DFT results

GGA-PBEsol gives Y10In3Bi3 intermetallic (P-62m) a bulk modulus of 63 GPa.
r²SCAN predicts that SrMn2P2 (strontium manganese phosphide) (P-3m1) has an E_f of -0.98 eV/atom.
r2SCAN+U gives NaGdCu2F8 (I422) a mean atomic volume of 12.5 Å^3/atom.
r²SCAN gives Zr4Zn2O (zirconium zinc oxide) (C2/m) a magnetization M of 0.00 Bohr magnetons per atom.